Calculated properties

According to ωB97X-D3(BJ), the association complex formed by Ir(CH₂CHCH₂)(CO)₃ and BH₃ in the gas phase before they exchange ligands to yield IrH(CO)₃ and BH₂CH₂CHCH₂ (singlet) has a r_B–C (bond formed during the reaction) of 3.45 Å and a Mayer bond order of the B–C bond formed in the reaction of 0.00.
According to r2SCAN+rVV10, NH₃ on the 2×1 reconstructed Si(100) surface terminated by one H per dimer atom (coverage 0.85 per nm², intact) has a shortest nonbonded distance from N of the adsorbed species to Si of the substrate surface of 3.41 Å and a largest change in N-H bond length on adsorption of 0.001 Å.
At the HSE06 level, F in an interstitial position in α-quartz SiO₂ (remark: a lower state may be missing; this method missed its lab check) shows a lowest stable charge state q of -1 e.
According to ωB97M-V, the gas-phase reaction Ge(OEt)2 → GeH(OEt) + MeCHO (remark: not checked against measurements; the saddle lies below the separated products) has a one-step enthalpic barrier at 298 K of 145.6 kJ/mol, a one-step Gibbs energy of the transition state relative to the reactants at 298 K and 1 bar of 147 kJ/mol, a one-step Gibbs energy of the transition state relative to the reactants at 500 K and 1 bar of 147 kJ/mol, a one-step Gibbs energy of the transition state relative to the reactants at 700 K and 1 bar of 147 kJ/mol and a ΔS^‡ for one step at 298 K, 1 bar of -4 J/(mol K).
At the r2SCAN-D4//PBE0-D3(BJ) level, the gas-phase reaction Zr(MeCp)2Me(OMe) + NH3 → Zr(MeCp)2Me(NH2) + MeOH (remark: not checked against measurements) shows a ΔH_298K for the reaction of 68.9 kJ/mol.
At the PBEsol level, C at the Mg position in magnesium oxide (MgO) (charge -2, 2 unpaired electrons, C relaxed off the site, like an interstitial beside a vacancy) shows a distance r(C–O) to the 4th–5th closest O (counting the neighbours of C and those of its starting position) of 2.87 Å, a longitudinal spring constant between carbon and its 4th through 5th nearest oxygen atoms among the neighbors of its relaxed and initial positions of 1.4 eV/Å², a 6th shortest C···O contact distance among O atoms adjacent to C or to its initial position of 3.65 Å and a C–O bond-stretching force constant (6th closest O atom among the neighbours of C and of its original site) of -0.1 eV/Å².
According to LAK on r2SCAN geometries, an In atom (bonded to 5 O at 2.06 to 2.24 Å) in a-InGaZnO₄ (defect-free, quenched sample 5) (remark: such values missed their lab check, which had only other elements; a learned potential made the glass) has a ¹¹⁵In quadrupolar coupling constant C_Q of 314 MHz.
According to r2SCAN+rVV10//rev-vdW-DF2, the ring-opening step cyclo[CCCHCHCH]* → CHCHCHCC* on the Si-terminated CoSi₂(111) surface (remark: the same calculation in rev-vdW-DF2 missed its lab check) has an Ea from the adsorbed reactant of 1.63 eV.
At the RPBE level, Se at the Σ9 (221)[1-10] symmetric tilt grain boundary in fcc Cu (one solute atom per 0.77 nm²) (remark: only its sign in r2SCAN was checked against measurements) shows a ΔW_sep per solute atom (Rice-Wang), solute at the most stable site of either fracture surface, negative for embrittlement of -1.74 eV.
According to r2SCAN+rVV10, F_O at the 90° head-to-tail (101) DW in tetragonal PbTiO₃ (charge +1, defect at (0, 0.5, 0.5) of the non-polar parent's cell, one defect per 89 Å² of wall) (remark: not checked against measurements; the periodic cell distorts the wall's potential step; uncorrected for its images' field, which can attract the wall) has a defect–domain-wall binding energy (positive = attractive) of 0.032 eV and an abs(ΔE) between the two domains of 0.012 eV.
At the HSE06 level, an adatom of Au on free-standing monolayer 2H-MoS2 (remark: not checked against measurements) shows an uncharged-defect formation energy (μ_Au from bulk fcc Au) of 2.47 eV.
At the r2SCAN+rVV10 level, one Cl2 molecule in amorphous SiOCN containing 11 atomic percent hydrogen (modeled as Si₄₀O₄₀N₁₈C₁₀H₁₄) (at one cell's lowest site, centred 3.14 Å from the nearest atom of the undisturbed glass, closest contact Cl to H 2.40 Å) (remark: not checked against measurements; the glass is a bond-switching model; for the intact gas, which may also react with the glass) shows an E_sol (vs. free gas, < 0 if bound) of -0.76 eV and a ZPE term in the dissolution energy of 0.02 eV.
At the CCSD(T)//PBE0-D3(BJ) level, the gas-phase reaction InMe2(OiPr) + H2O → InMe(OH)(OiPr) + CH4 (remark: not checked against measurements; the barrier from the reactants' complex may be much higher) shows a one-step barrier height in enthalpy at 298 K with respect to the free reactants of 63.3 kJ/mol.
At the harmonic transition-state theory on r2SCAN+rVV10//rev-vdW-DF2 level, the reaction SiF2I2* → SiF2I* + I* on Si-terminated Mo3Si(110) (remark: the same calculation in rev-vdW-DF2 missed its lab check on barriers; the barrier may be too low, as DFT didn't follow the whole path) shows a decadic logarithm of the forward rate coefficient in s⁻¹ at 200 °C of 12.1, a decadic logarithm of the forward rate coefficient in s⁻¹ at 300 °C of 12.2, a decadic logarithm of the forward rate coefficient in s⁻¹ at 400 °C of 12.2, a 300 °C reverse rate constant per site at unit coverages, log10(k/s⁻¹) of 6.5 and a log10 of the probability of reaction per surface impingement from the gas at 300 °C of 0.0.
According to HSE06, orthorhombic calcium platinum silicide (CaPtSi) in Pnma (r2SCAN structure, axes b < a < c) has a G/A (ballistic) across (001) of 0.428 ×10¹⁵ S/m², a G/A (ballistic) across (100) of 0.370 ×10¹⁵ S/m², a G/A (ballistic) across (010) of 0.537 ×10¹⁵ S/m², a G/A (ballistic) across (110) of 0.498 ×10¹⁵ S/m², a G/A (ballistic) across (101) of 0.432 ×10¹⁵ S/m² and a G/A (ballistic) across (011) of 0.534 ×10¹⁵ S/m².
According to r2SCAN, antipolar orthorhombic (Pbca) HfO2 with Sn on 6.25% of the cation sites and uncompensated vacancies on 1.56% of the O sites (stress-free, one quasi-random Hf30Sn2O63 cell) (remark: not checked against measurements) has a calculated energy gap (counting any defect levels) of 2.95 eV.